Simulation summary

methylated amorphous SiO2 (a model of SiOCH), with 2.8 Si-CH3 and 1.4 OH per nm², reaction O-H* + Ru(tmm)(CO)3 → O-Ru(CO)3(tmm·H)* (Ru(tmm)(CO)3 = tricarbonyl(trimethylenemethane)ruthenium) at a full inhibitor layer of (dimethylamino)dimethyl(3,3,3-trifluoropropyl)silane (bound by SiMe2(C2H4CF3)(NMe2) + H* → SiC5H10F3* + C2H7N; 0.7 per nm²), 1.45 nm² cell, gas at 10 Pa | transition-state theory on rev-vdW-DF2//r2SCAN+rVV10 (remark: not checked against measurements; an unconfirmed saddle; one patch of a glass that a learned potential made; the slab may have a lower form; with estimated vibrations) | base-10 logarithm of the unimolecular rate constant from the adsorbed state in s⁻¹ at 250 °C -7.1